Formula; Space group; Functional; Remark; Enthalpy of mixing ΔH_mix from the Pm-3m end members Pd3Pb and Pd3Sn [meV atom⁻¹]
Pd6SnPb; Fm-3m; WC; doubtful: it includes the strain energy of another functional's geometry; 4.502